First-principles data

Mg4Rh5W (P4/mmm) | r²SCAN | formation energy: -0.39 eV/atom
AuHfMoTi (P4mm) | r²SCAN | permittivity at 633 nm (ε1): 8.5 | permittivity at 633 nm (ε2): 22
IrSc4Zn3 (P4/mmm) | r²SCAN | absorption of a small sphere in water (400 to 700 nm): 18 μm²/μm³ | absorption of a small sphere in water (700 to 1350 nm): 8.1 μm²/μm³
CoO6PtRu (P-31c) | r2SCAN+U | magnetic moment: 0.05 μB/atom